Simulation summary

## cubic ZrAu in #221
GGA-PBEsol results
remark: doubtful
density: 12.34 g/cm³

## monoclinic KFeSe2 in #15, (001) in-plane biaxial strain of +3%
GGA-PBE results
remark: not the ground state
magnetic moment: 0.74 μB/atom

## TaWN2 in P3m1, +1.5% biaxial strain in the (0001) plane
GGA-PBE results
lattice constant a: 3.110 Å
lattice constant c: 6.118 Å
density: 12.73 g/cm³
mean distance to the nearest neighbour: 1.975 Å
shortest distance from Ta to its first shell of neighbours: 1.987 Å
longest distance from Ta to its first shell of neighbours: 2.087 Å

## tetragonal In2PAs in #115
GGA-PBE results
formation energy: -0.23 eV/atom